InAlSb2(01-18) surface (R3m, no. 160), InAlSb2-terminated, with InAlSb2 beneath, from the bulk band edges by r2SCAN+rVV10 → electron affinity 3.86 eV
olivine-type calcium thiosilicate, S-on-Si antisite defect by r2SCAN with HSE06 band edges → unpaired electrons (charge +2) 0.00, unpaired electrons (charge +1) 1, unpaired electrons (charge 0) 0.00, unpaired electrons (charge -1) 1, unpaired electrons (charge -2) 0.00, unpaired electrons (charge -4) 0.00
Sr4Hf3SnO12 (P-1, no. 2), Li replacing Sr, site 2i at 0.01 0.52 0.25 by r2SCAN with HSE06 band edges → emission width at 300 K (electron capture at charge 0) 0.65 eV
BaSi4O9 (P321, no. 150), Cr replacing Si, site 6g at 0.15 0.66 0.41 by HSE06 → transition level above valence band (+1/0) 1.30 eV, transition level below conduction band (+1/0) 5.16 eV, transition level above valence band (0/-1) 3.24 eV, transition level below conduction band (0/-1) 3.22 eV, transition level above valence band (-1/-2) 5.05 eV, transition level below conduction band (-1/-2) 1.41 eV